Simulation summary

hydroxyl-terminated α-Al2O3(0001), 15.3 bridging OH per nm², reaction O-H* + O-InMe2* → (O)2InMe* + CH4 (later ligand exchange; following O-H* + InMe3 → O-InMe2* + CH4; the grafted In is bonded to one O and one OH of the surface), 1.37 nm² cell by r²SCAN+rVV10 → In-O bond length of the newly formed bond in the product 2.03 Å
α-cristobalite SiO2(101) with 4.9 Q3 silanols (single Si-OH) per nm², reaction Hf-O-H* + InMe3 → Hf-O-InMe2* + CH4 (next cycle's ligand exchange; following O-H* + HfCl4 → O-HfCl3* + HCl and then O-HfCl3* + H2O → O-HfCl2(OH)* + HCl and then O-HfCl2(OH)* + H2O → O-HfCl(OH)2* + HCl and then O-HfCl(OH)2* + H2O → O-Hf(OH)3* + HCl; the grafted Hf is bonded to one O and one OH of the surface), 1.63 nm² cell by r²SCAN+rVV10 → In-O bond length of the newly formed bond in the product 2.10 Å
amorphous HfO2 with 6.7 OH per nm², reaction O-H* + InMe3 → O-InMe2* + CH4 (InMe3 = trimethylindium), 1.19 nm² cell by r²SCAN+rVV10 (remark: one patch of a glass that a learned potential made) → length of the new In-O bond in the product 2.25 Å